Calculated properties

Crystal & Symmetry & Case & Method & Result \\
\hline
TlYTe$_4$ & P4/nbm, tetragonal & face: (0 0 1) & r2SCAN+rVV10 & area fraction of {001} facets in the Wulff shape 37 % \\
La$_3$Au$_4$Ge$_4$ & Immm, orthorhombic & (107)-oriented surface & RPBE & RPBE-calculated hydrogen adsorption energy ΔE_H* -0.31 eV \\